Computed values

We ran rev-vdW-DF2//r2SCAN+rVV10 on tetrakis(dimethylamido)hafnium adsorbed on a full inhibitor layer of (3-aminopropyl)triethoxysilane (bound by APTES → SiC7H18NO2* + C2H5O*; 1.3 per nm²) on clean (110) facet of W (1.48 nm² of surface per supercell) (remark: not checked against measurements; its electronic state is in doubt; the reference layer relaxed to a lower form) and found that its adsorption energy for molecular (undissociated) adsorption, negative if favourable is -0.62 eV.

We ran optB88-vdW//r2SCAN+rVV10 on H2O adsorbed on a full inhibitor layer of butanoic acid (bound by nPrCOOH + OH* → C4H7O2* + H2O; 5.0 per nm²) on amorphous HfO₂ with 6.7×10¹⁴ OH/cm² (1.19 nm² of surface per supercell) (remark: r2SCAN+rVV10 missed its lab check on layers' densities and losses; one patch of a glass that a learned potential made) and found that its adsorption energy for molecular (undissociated) adsorption, negative if favourable is -0.80 eV.

We ran r2SCAN+rVV10 on bis(ethylcyclopentadienyl)ruthenium adsorbed on a full inhibitor layer of (3-aminopropyl)triethoxysilane (bound by APTES → SiC9H22NO3* + ½ H2; 1.3 per nm²) on clean (0001) facet of Ru (1.57 nm² of surface per supercell) (remark: not checked against measurements) and found that its adsorption energy for molecular (undissociated) adsorption, negative if favourable is -0.98 eV.

We ran rev-vdW-DF2//r2SCAN+rVV10 on bis(ethylbenzene)molybdenum adsorbed on dried a-SiO₂ substrate with strained Si exposed at the surface and free OH at 1.4 groups/nm² (1.45 nm² of surface per supercell) (remark: not checked against measurements; one patch of a glass that a learned potential made; the slab has a lower form) and found that its adsorption energy for molecular (undissociated) adsorption, negative if favourable is -0.97 eV.

When MoCl5 adsorbed on a full inhibitor layer of isopropanol (bound by iPrOH → C3H7O* + ½ H2; 5.0 per nm²), less one molecule per cell, on bare TiN(100) surface (1.78 nm² of surface per supercell) is calculated with rev-vdW-DF2//r2SCAN+rVV10 (remark: not checked against measurements), the adsorption energy for molecular (undissociated) adsorption, negative if favourable is -2.82 eV.

When tricarbonyl(trimethylenemethane)ruthenium adsorbed on clean (110) facet of Cu (1.08 nm² of surface per supercell) is calculated with r2SCAN+rVV10 (remark: the adsorbed molecule has a nearly broken bond), the adsorption energy for molecular (undissociated) adsorption, negative if favourable is -2.90 eV.

We ran optB88-vdW//r2SCAN+rVV10 on H2 adsorbed on amorphous Al₂O₃ with 7.2 OH/nm², functionalized by O-H* + MoO₂Br₂ → O-MoO₂Br* + HBr (1.11 nm² of surface per supercell) (remark: not checked against measurements; one patch of a glass that a learned potential made; the slab has a lower form) and found that its adsorption energy for molecular (undissociated) adsorption, negative if favourable is -0.13 eV.

When tricarbonyl(trimethylenemethane)ruthenium adsorbed on β-Si₃N₄(0001) slab with coverages of 6.0 nm⁻² for Si-H and 6.0 nm⁻² for NH (1.50 nm² of surface per supercell) is calculated with ωB97M-V//r2SCAN+rVV10 (remark: not checked against measurements), the adsorption energy for molecular (undissociated) adsorption, negative if favourable is -0.59 eV.

We ran optB88-vdW//r2SCAN+rVV10 on MoO2Cl2 adsorbed on a full inhibitor layer of aniline (bound by aniline → C6H6N* + H*; 2.7 per nm²) on bare Pnma-NiSi(010) (b < a, c) (1.13 nm² of surface per supercell) (remark: not checked against measurements; the slab has a lower form) and found that its adsorption energy for molecular (undissociated) adsorption, negative if favourable is -2.71 eV.